Relaxed structures from a DFT study of S on N's site at the threading screw (c-type) dislocation in AlN (P63mc)

They can include metastable forms and reference structures, such as a clean host or a free molecule. Learned potentials proposed many of the starting structures, and made any amorphous part.

The defect in the dipole's cell (Al336N335S, charge +1), relaxed in r2SCAN:
672
Lattice="17.0646 -18.8737 2.4891 20.2065 18.8737 -2.4891 0 0 9.9566" pbc="T T T"
N 26.649 11.688 -1.418
N 17.386 11.666 -1.312
N 15.848 14.322 -1.275
N 20.467 11.692 -1.196
N 23.559 11.699 -1.233
N 18.92 14.402 -1.08
Al 14.234 9.873 -1.006
N 22.016 14.405 -1.04
Al 26.674 9.888 -0.876
Al 15.801 7.214 -0.819
Al 25.109 7.206 -0.755
Al 17.359 9.873 -0.754
Al 15.808 12.527 -0.797
N 20.459 17.108 -0.781
Al 23.563 9.895 -0.691
Al 25.126 12.584 -0.673
Al 17.343 4.5 -0.561
Al 18.9 7.186 -0.647
Al 22.004 7.195 -0.627
Al 20.458 9.887 -0.649
Al 18.911 12.579 -0.607
Al 22.017 12.586 -0.567
Al 20.446 4.497 -0.477
Al 23.555 4.506 -0.538
Al 17.355 15.266 -0.483
Al 20.466 15.277 -0.374
N 34.355 1.807 -0.231
N 4.916 4.512 -0.105
Al 1.805 0.888 0.098
Al 4.902 0.888 0.094
N 31.105 1.798 0.085
N 7.981 4.622 0.098
Al 14.11 -0.923 0.192
Al 26.478 -0.865 0.17
Al 35.958 0.884 0.151
N 9.336 2.081 0.176
N 32.824 4.503 0.221
N 27.915 -2.073 0.298
Al 7.943 0.93 0.251
Al 32.763 0.904 0.295
N 9.599 7.216 0.407
Al 15.764 -3.581 0.486
Al 25.054 -3.592 0.515
Al 6.456 3.6 0.483
N 11.068 -4.501 0.598
Al 29.723 -1.394 0.632
N 11.159 4.509 0.589
N 11.157 9.909 0.558
N 29.782 -4.535 0.721
Al 11.063 1.502 0.673
N 29.697 4.516 0.675
Al 12.665 -3.527 0.82
Al 7.979 6.354 0.811
N 12.708 7.209 0.766
Al 26.587 -6.36 0.914
Al 28.082 -3.833 0.925
Al 31.298 3.546 0.912
Al 9.448 3.776 0.884
N 28.186 7.203 0.876
N 14.257 9.903 0.894
N 12.872 1.963 1.033
N 26.634 9.885 1.024
N 7.984 -4.481 1.056
N 31.459 -1.945 1.123
N 26.582 4.54 1.103
N 14.278 4.554 1.095
N 15.815 7.209 1.08
N 25.068 7.211 1.141
N 17.365 9.892 1.143
N 15.819 12.585 1.095
Al 11.134 -6.283 1.177
N 9.569 -1.73 1.224
N 28.087 1.87 1.246
Al 11.117 6.305 1.171
N 23.539 9.906 1.209
N 25.096 12.601 1.229
Al 9.576 -8.986 1.317
Al 29.745 -6.324 1.308
N 4.909 -4.471 1.35
N 17.34 4.472 1.338
Al 29.78 6.299 1.281
N 18.898 7.18 1.252
N 21.985 7.193 1.274
Al 12.672 8.998 1.33
N 20.451 9.896 1.251
N 18.913 12.603 1.291
N 22.003 12.606 1.333
N 20.432 4.476 1.424
N 23.518 4.498 1.363
N 17.371 15.306 1.41
Al 9.57 -3.612 1.51
N 6.436 -1.77 1.53
N 25.025 1.825 1.531
Al 28.224 8.993 1.464
Al 14.229 11.688 1.495
N 20.463 15.305 1.524
Al 8.022 -6.295 1.55
N 15.763 1.747 1.571
Al 12.701 3.681 1.557
Al 28.169 3.715 1.575
Al 14.234 6.342 1.578
Al 26.646 6.339 1.632
Al 15.79 9.001 1.631
Al 31.337 -3.663 1.662
N 3.357 -1.766 1.675
N 34.401 -1.753 1.668
N 18.869 1.769 1.656
N 21.966 1.779 1.655
Al 25.103 9.001 1.716
Al 26.658 11.659 1.666
Al 17.333 6.293 1.812
Al 18.899 8.982 1.804
Al 22.002 8.995 1.834
Al 17.357 11.673 1.765
Al 23.561 11.691 1.846
Al 15.808 14.354 1.771
Al 6.476 -3.605 1.918
Al 15.767 3.604 1.909
Al 25.082 3.65 1.94
Al 20.441 6.294 1.906
Al 23.543 6.312 1.851
Al 20.458 11.684 1.88
N 17.291 -0.931 1.979
N 20.398 -0.922 1.961
N 23.463 -0.917 1.975
N 26.364 -0.823 2.014
N 1.8 0.928 1.998
N 4.905 0.935 1.999
N 35.951 0.931 2.045
Al 29.436 0.964 2.031
Al 18.909 14.376 1.998
Al 22.016 14.38 2.038
Al 3.368 -3.597 2.082
N 14.088 -0.977 2.111
N 7.95 0.946 2.117
Al 18.875 3.6 2.065
Al 21.981 3.609 2.072
N 18.867 -3.613 2.248
Al 7.888 -0.881 2.225
N 29.382 -0.752 2.236
Al 10.672 -0.707 2.207
Al 14.13 0.945 2.182
Al 26.523 0.984 2.185
N 32.752 0.966 2.208
N 18.867 -14.374 2.336
N 21.978 -3.611 2.263
Al 32.767 -0.95 2.284
Al 4.901 -0.907 2.341
Al 17.306 0.909 2.326
Al 20.414 0.912 2.35
Al 23.506 0.927 2.322
Al 20.462 17.071 2.291
N 15.741 -14.377 2.432
N 20.429 -6.296 2.433
N 15.75 -3.619 2.382
N 25.086 -3.592 2.418
Al 27.923 -1.728 2.373
Al 1.809 -0.906 2.386
Al 35.966 -0.907 2.392
N 10.98 1.01 2.441
N 6.474 3.626 2.389
N 17.314 -11.689 2.516
N 20.427 -11.676 2.486
N 18.874 -8.99 2.518
N 17.318 -6.301 2.486
N 23.547 -6.292 2.535
N 23.525 -11.638 2.608
N 15.766 -9.003 2.63
N 21.983 -8.973 2.553
N 14.198 -11.68 2.694
N 25.105 -8.978 2.743
N 14.208 -6.34 2.687
N 12.637 -3.681 2.725
Al 15.732 -1.77 2.719
Al 18.85 -1.783 2.651
Al 21.935 -1.78 2.658
Al 3.357 1.785 2.68
N 9.552 3.703 2.743
N 8.025 6.333 2.71
N 26.654 -6.28 2.815
N 28.154 -3.544 2.813
Al 24.968 -1.757 2.754
Al 6.438 1.79 2.777
Al 34.401 1.767 2.802
N 31.298 3.697 2.806
Al 17.318 -15.293 2.883
Al 20.423 -15.292 2.859
N 12.644 -8.992 2.885
Al 20.419 -4.48 2.902
Al 18.876 -12.596 3.035
N 11.077 -11.676 2.996
Al 17.322 -4.481 2.959
Al 23.52 -4.477 2.989
Al 9.492 1.857 3.046
Al 4.909 4.489 2.97
Al 14.208 -15.295 3.057
Al 15.773 -12.597 3.139
Al 21.971 -12.583 3.082
Al 17.332 -9.9 3.144
Al 20.426 -9.886 3.107
Al 18.878 -7.186 3.066
Al 21.973 -7.174 3.095
N 11.087 -6.301 3.078
N 11.158 6.283 3.071
Al 23.515 -9.864 3.226
N 9.537 -8.986 3.215
Al 15.789 -7.207 3.19
N 29.774 -6.237 3.207
Al 14.24 -4.539 3.171
Al 7.976 4.527 3.229
N 29.737 6.304 3.182
N 12.711 8.974 3.23
Al 14.23 -9.892 3.325
Al 25.071 -7.182 3.285
Al 26.609 -4.463 3.287
Al 12.723 -1.959 3.313
Al 32.9 4.542 3.264
Al 12.67 -12.584 3.384
N 9.428 -3.719 3.379
Al 31.414 1.971 3.393
N 28.062 3.766 3.443
N 28.194 8.996 3.364
N 14.288 11.656 3.393
Al 26.634 -9.871 3.483
Al 12.68 -7.201 3.475
N 7.961 -6.325 3.451
N 12.667 3.525 3.454
N 14.249 6.272 3.472
N 26.601 6.352 3.532
Al 9.564 7.194 3.477
N 15.817 8.968 3.528
Al 11.125 -9.892 3.622
Al 28.188 -7.173 3.606
N 31.345 -3.526 3.577
N 25.081 9.007 3.615
Al 11.124 9.881 3.638
N 26.64 11.676 3.566
Al 11.102 -4.513 3.664
Al 11.073 4.498 3.687
N 17.351 6.264 3.711
N 18.916 8.968 3.703
N 22.002 8.987 3.735
N 17.391 11.661 3.66
N 23.556 11.705 3.745
N 15.883 14.343 3.657
Al 9.57 -7.204 3.836
Al 29.715 -4.441 3.798
N 6.435 -3.571 3.828
N 10.966 -1.365 3.801
N 29.637 1.442 3.755
N 15.784 3.561 3.8
Al 29.759 4.512 3.752
N 20.447 6.271 3.806
N 23.532 6.288 3.754
N 20.47 11.688 3.781
N 25.065 3.597 3.851
Al 12.663 7.185 3.856
Al 28.218 7.211 3.945
N 18.937 14.388 3.9
N 22.025 14.405 3.938
N 3.348 -3.568 3.982
N 26.543 0.902 4.049
N 18.884 3.57 3.963
N 21.98 3.575 3.972
Al 14.237 9.863 3.974
N 7.909 -0.862 4.072
N 14.12 0.865 4.096
Al 14.195 4.483 4.149
Al 26.665 9.884 4.107
Al 7.973 -4.59 4.173
Al 9.29 -2.052 4.205
N 4.888 -0.872 4.239
N 32.813 -0.865 4.208
N 17.305 0.875 4.218
N 20.423 0.879 4.249
N 23.518 0.883 4.226
Al 12.446 1.76 4.25
Al 27.964 2.068 4.203
Al 26.6 4.614 4.229
Al 15.779 7.18 4.158
Al 25.085 7.233 4.228
Al 17.353 9.864 4.221
Al 15.823 12.535 4.163
N 20.494 17.105 4.192
N 1.804 -0.874 4.283
N 35.973 -0.87 4.283
Al 18.888 7.18 4.329
Al 20.453 9.884 4.329
Al 23.554 9.904 4.289
Al 25.125 12.587 4.306
Al 4.91 -4.498 4.428
Al 17.312 4.488 4.414
Al 23.529 4.516 4.446
Al 21.992 7.198 4.354
Al 18.916 12.57 4.372
Al 22.017 12.588 4.412
N 18.89 -1.812 4.55
Al 20.429 4.496 4.501
Al 17.387 15.257 4.492
Al 31.328 -1.886 4.559
N 15.803 -1.826 4.614
N 22.003 -1.81 4.559
N 3.385 1.813 4.58
Al 15.702 1.8 4.592
Al 20.48 15.275 4.601
Al 6.439 -1.804 4.668
N 25.154 -1.79 4.654
Al 34.407 -1.805 4.693
N 6.522 1.813 4.678
Al 18.856 1.805 4.727
Al 21.969 1.812 4.738
Al 25.056 1.842 4.66
N 34.461 1.823 4.698
N 17.314 -15.26 4.782
N 20.428 -15.259 4.759
N 20.448 -4.497 4.803
Al 3.357 -1.804 4.76
N 18.879 -12.576 4.935
N 17.333 -4.508 4.858
N 23.587 -4.487 4.893
N 9.704 1.86 4.903
N 4.941 4.502 4.872
N 14.195 -15.258 4.952
N 15.762 -12.576 5.038
N 21.988 -12.565 4.983
N 17.331 -9.897 5.043
N 20.439 -9.879 5.008
N 18.887 -7.194 4.966
N 22.002 -7.179 4.996
Al 20.434 -0.883 5.041
N 23.547 -9.867 5.125
N 15.79 -7.228 5.088
N 14.268 -4.617 5.066
N 12.914 -2.077 5.146
Al 17.342 -0.884 5.052
Al 23.535 -0.867 5.068
Al 26.63 -0.754 5.114
Al 1.83 0.888 5.076
Al 4.941 0.884 5.083
Al 36.011 0.887 5.123
N 8.059 4.518 5.119
Al 17.316 -17.089 5.189
N 14.212 -9.878 5.223
N 25.119 -7.188 5.182
N 26.739 -4.483 5.195
S 28.891 -1.568 5.186
Al 14.304 -0.927 5.218
Al 8.133 0.924 5.18
N 31.576 2.058 5.218
N 32.907 4.606 5.165
N 12.655 -12.536 5.275
Al 18.888 -3.579 5.327
Al 21.994 -3.579 5.34
Al 32.976 0.929 5.332
Al 18.876 -14.393 5.414
N 26.67 -9.881 5.381
N 12.651 -7.206 5.377
Al 15.791 -3.596 5.447
N 9.61 7.195 5.375
Al 15.775 -14.394 5.51
N 11.093 -9.886 5.523
N 28.244 -7.198 5.505
Al 20.434 -6.277 5.512
Al 25.115 -3.57 5.511
Al 6.48 3.582 5.477
N 11.157 9.876 5.536
Al 17.334 -11.697 5.594
Al 20.427 -11.686 5.564
Al 18.883 -8.986 5.595
Al 21.977 -8.973 5.633
Al 17.34 -6.287 5.56
Al 23.538 -6.274 5.618
N 11.09 -4.503 5.563
Al 11.187 -1.498 5.65
N 11.179 4.502 5.58
Al 23.513 -11.667 5.694
Al 15.797 -9.003 5.71
N 9.541 -7.198 5.736
N 29.864 -4.54 5.716
Al 29.846 1.46 5.651
N 29.744 4.496 5.656
Al 14.239 -11.673 5.769
Al 25.081 -8.986 5.818
Al 14.269 -6.349 5.78
Al 9.58 3.529 5.805
Al 8.017 6.293 5.781
N 12.706 7.186 5.752
N 28.19 7.208 5.846
Al 26.642 -6.306 5.877
Al 12.801 -3.773 5.854
N 14.267 9.865 5.872
Al 12.681 -8.994 5.963
Al 28.254 -3.726 6.045
N 9.378 -1.958 6.016
N 28.031 1.943 6.027
Al 31.447 3.745 5.959
N 14.267 4.482 6.031
N 26.647 9.904 6.006
Al 11.128 -11.676 6.082
Al 11.133 -6.3 6.143
N 7.971 -4.547 6.076
N 26.609 4.554 6.13
N 15.812 7.178 6.054
N 25.077 7.216 6.128
N 17.377 9.86 6.119
N 15.86 12.514 6.062
N 12.682 1.735 6.194
Al 11.113 6.281 6.162
Al 29.781 6.303 6.245
N 18.905 7.17 6.229
N 20.458 9.89 6.23
N 23.546 9.909 6.188
N 25.11 12.612 6.205
Al 9.578 -8.988 6.293
Al 29.769 -6.335 6.291
N 4.91 -4.465 6.328
N 17.344 4.471 6.317
N 23.54 4.475 6.345
N 21.995 7.185 6.254
Al 12.676 8.975 6.309
N 18.926 12.59 6.273
N 22.013 12.606 6.312
N 31.535 -1.827 6.44
N 20.445 4.469 6.403
Al 28.232 9 6.442
N 17.39 15.287 6.401
Al 9.549 -3.676 6.537
N 15.814 1.773 6.496
Al 12.679 3.614 6.485
Al 14.23 6.292 6.532
Al 14.253 11.642 6.47
N 20.479 15.304 6.5
Al 8.017 -6.336 6.554
N 34.511 -1.782 6.593
N 6.487 -1.741 6.564
N 25.122 1.743 6.561
N 18.894 1.768 6.628
N 22.001 1.766 6.639
Al 28.191 3.67 6.571
Al 26.658 6.349 6.627
Al 15.796 8.973 6.605
Al 26.683 11.691 6.643
Al 31.394 -3.695 6.672
N 3.381 -1.763 6.66
Al 25.112 9.011 6.697
Al 17.381 11.634 6.745
Al 17.338 6.287 6.79
Al 23.556 6.3 6.83
Al 18.91 8.969 6.783
Al 22.011 8.991 6.813
Al 23.574 11.695 6.823
Al 15.879 14.246 6.784
Al 6.484 -3.599 6.898
N 20.444 -0.926 6.94
Al 15.775 3.606 6.887
Al 25.113 3.611 6.917
Al 20.45 6.287 6.885
Al 20.471 11.679 6.86
N 17.343 -0.931 6.957
N 23.56 -0.936 6.956
N 1.83 0.929 6.977
N 4.95 0.936 6.978
N 36 0.931 7.028
Al 18.886 3.598 7.04
Al 18.932 14.366 6.977
Al 22.032 14.381 7.016
N 17.338 -17.058 7.088
Al 3.376 -3.594 7.065
N 26.753 -0.992 7.054
N 14.301 -0.94 7.082
N 8.157 0.982 7.101
Al 21.997 3.599 7.054
N 18.886 -3.613 7.227
N 22 -3.617 7.237
Al 8.12 -0.942 7.171
Al 30.2 -0.799 7.15
Al 11.568 0.721 7.176
Al 14.357 0.886 7.191
Al 26.759 0.95 7.175
N 32.958 0.926 7.193
N 18.885 -14.373 7.314
Al 4.943 -0.904 7.324
Al 33.056 -0.902 7.315
Al 17.347 0.909 7.299
Al 20.441 0.909 7.328
Al 23.557 0.909 7.309
Al 20.49 17.068 7.277
N 15.771 -14.365 7.41
N 20.437 -6.299 7.411
N 15.775 -3.622 7.353
N 25.122 -3.635 7.398
N 11.275 -0.996 7.41
Al 1.836 -0.904 7.366
Al 36.028 -0.908 7.374
N 29.957 0.931 7.402
N 6.495 3.622 7.373
N 17.326 -11.684 7.494
N 20.438 -11.682 7.465
N 18.881 -8.991 7.496
N 21.991 -8.986 7.532
N 17.328 -6.303 7.461
N 23.552 -6.303 7.516
N 23.547 -11.675 7.59
N 15.776 -8.992 7.61
Al 18.886 -1.784 7.632
Al 21.985 -1.786 7.633
N 14.224 -11.647 7.669
N 25.104 -9.005 7.714
N 14.225 -6.326 7.68
N 12.697 -3.697 7.713
Al 15.808 -1.787 7.74
Al 25.104 -1.778 7.693
Al 3.385 1.786 7.655
Al 6.51 1.772 7.712
N 9.609 3.684 7.711
N 8.037 6.34 7.673
Al 20.44 -15.293 7.837
N 26.656 -6.351 7.765
Al 34.464 1.787 7.823
N 31.332 3.652 7.831
Al 17.338 -15.291 7.862
N 12.648 -8.982 7.863
Al 17.337 -4.486 7.933
Al 20.432 -4.482 7.88
N 28.221 -3.746 7.888
Al 14.241 -15.277 8.017
Al 18.885 -12.596 8.014
N 11.091 -11.664 7.984
Al 18.884 -7.187 8.044
N 11.092 -6.276 8.043
Al 23.529 -4.483 7.971
Al 12.756 -1.851 8.015
Al 4.92 4.481 7.952
Al 15.786 -12.586 8.114
Al 21.981 -12.595 8.063
Al 17.338 -9.896 8.124
Al 20.431 -9.891 8.086
Al 21.977 -7.184 8.074
Al 31.356 1.799 8.124
N 11.161 6.302 8.063
N 29.738 6.278 8.145
Al 23.522 -9.892 8.202
N 9.542 -8.968 8.195
Al 15.8 -7.2 8.177
N 29.792 -6.337 8.188
Al 14.27 -4.523 8.198
Al 8.004 4.539 8.159
N 12.71 8.985 8.208
Al 14.241 -9.872 8.306
Al 25.066 -7.216 8.256
Al 26.585 -4.572 8.263
Al 9.519 1.961 8.298
Al 32.914 4.507 8.288
N 28.198 8.984 8.341
Al 12.71 -12.532 8.37
Al 12.684 -7.19 8.448
N 8.002 -6.267 8.448
N 9.582 -3.518 8.434
Al 28.156 -1.991 8.378
N 12.82 3.724 8.355
N 14.289 6.328 8.433
N 14.271 11.665 8.372
Al 26.631 -9.897 8.459
N 31.459 -3.797 8.519
N 28.192 3.54 8.475
N 26.642 6.294 8.52
Al 9.565 7.196 8.461
N 15.824 8.99 8.506
Al 11.127 -9.878 8.603
Al 28.185 -7.215 8.589
Al 11.144 4.511 8.646
N 25.096 8.992 8.593
Al 11.12 9.878 8.615
Al 11.176 -4.495 8.661
Al 29.805 4.497 8.738
N 17.363 6.275 8.693
N 23.547 6.278 8.727
N 18.92 8.972 8.684
N 22.007 8.985 8.712
Al 9.588 -7.185 8.827
Al 29.797 -4.572 8.791
N 6.466 -3.556 8.788
N 29.897 -1.444 8.775
N 11.28 1.373 8.776
N 15.816 3.575 8.797
N 25.092 3.571 8.808
N 20.457 6.272 8.785
Al 12.678 7.201 8.822
N 18.904 3.571 8.939
Al 28.232 7.197 8.934
N 3.368 -3.567 8.963
N 14.338 0.867 9.039
N 21.998 3.572 8.951
Al 8.055 -4.481 9.13
N 8.129 -0.859 9.085
N 26.712 0.849 9.088
Al 14.277 4.591 9.148
Al 31.604 -2.088 9.245
Al 9.801 -1.759 9.239
N 4.945 -0.87 9.216
N 32.979 -0.885 9.16
N 17.36 0.875 9.198
N 20.446 0.878 9.226
N 23.553 0.873 9.202
Al 12.956 2.054 9.177
Al 26.663 4.52 9.177
N 1.828 -0.875 9.264
N 36.007 -0.878 9.274
Al 28.299 1.845 9.319
Al 4.941 -4.487 9.404
N 18.854 -1.812 9.531
N 21.957 -1.817 9.529
Al 6.548 -1.797 9.583
N 15.721 -1.811 9.642
N 25.028 -1.838 9.578
N 3.354 1.815 9.554
N 6.444 1.83 9.608
Al 15.809 1.807 9.632
Al 25.121 1.828 9.593
N 20.441 -15.258 9.736
Al 3.395 -1.801 9.731
Al 34.467 -1.815 9.729
Al 18.892 1.808 9.712
Al 21.996 1.811 9.712
N 17.327 -15.258 9.762
N 17.303 -4.501 9.836
N 20.422 -4.5 9.781
N 14.214 -15.256 9.922
N 18.879 -12.574 9.914
N 18.872 -7.192 9.946
N 23.534 -4.508 9.871
N 12.541 -1.858 9.872
N 15.764 -12.571 10.015
N 21.99 -12.573 9.963
N 17.321 -9.888 10.023
N 20.432 -9.882 9.987
N 21.983 -7.189 9.974
Al 17.3 -0.881 10.041
Al 20.406 -0.884 10.018
Al 23.485 -0.883 10.03
N 23.536 -9.88 10.1
N 15.762 -7.2 10.074
N 26.581 -4.63 10.144
N 14.186 -4.517 10.089
Al 17.345 -17.086 10.172
N 14.206 -9.879 10.205
N 25.082 -7.232 10.156
N 12.659 -12.561 10.27
N 12.636 -7.198 10.346
Al 18.865 -3.579 10.305
Al 21.963 -3.581 10.318
Al 18.885 -14.391 10.392
N 26.663 -9.886 10.361
Al 15.783 -14.388 10.486
Al 20.428 -11.688 10.542
N 11.091 -9.89 10.501
N 28.216 -7.207 10.493
Al 17.325 -6.28 10.543
Al 20.421 -6.278 10.49
Al 17.332 -11.691 10.572
Al 18.877 -8.984 10.574
Al 21.97 -8.978 10.609
Al 23.518 -6.288 10.59
Al 23.516 -11.674 10.665
Al 15.784 -8.989 10.69
N 9.544 -7.192 10.723
Al 14.238 -11.677 10.754
Al 25.066 -9.006 10.798
Al 14.226 -6.296 10.752
Al 12.677 -8.986 10.941
Al 11.126 -11.684 11.054
N 17.301 -17.062 12.072
